First-principles data

[DFT (r2SCAN)] tetragonal Ta4N3 [I4/mmm], Ge at an interstitial site, defect rock salt, vacancies ordered (remark: not checked against measurements; the ideal crystal is unstable in this method): dissolution energy of Ge, referenced to bulk Ge = 4.48 eV
[PBEsol on r²SCAN geometries] cubic OsAl [Pm-3m], Cu substitutional on Al (remark: not checked against measurements): Cu impurity formation energy, referenced to bulk Cu and bulk Al = 2.00 eV
[PBEsol on r²SCAN geometries] cubic RuTi [Pm-3m], Os substitutional on Ti (remark: not checked against measurements; may not be converged with the cell's size): Os impurity formation energy, referenced to bulk Os and bulk Ti = 2.91 eV
[r²SCAN+rVV10 on rescaled r²SCAN geometries] hexagonal NbB2 (niobium diboride) [P6/mmm], F at an interstitial site, minimum-energy position, CN = 1 (F–B), via dissociation of HF into dissolved F and free H2 (remark: not checked against measurements; the real crystal is probably full of vacancies, unlike this ideal one): solution energy without ZPE correction = 6.04 eV, impurity solution energy after r2SCAN zero-point correction = 6.01 eV